Computed values

* CsRb2KH4 (space group P4/mmm): r2SCAN+D3(BJ) electron effective mass 0.53 m_0
* calcium hexafluoroplumbate (CaPbF6) (space group R-3): GGA-PBEsol (remark: doubtful: it relaxed to a cell whose proportions differ from the given one's by over 8%) C13 7.46 GPa, C33 29.04 GPa, C44 18.18 GPa, Hill-averaged Poisson ratio -0.010, isotropic aggregate VP 2.316 km/s, S-wave velocity of the polycrystalline material 1.646 km/s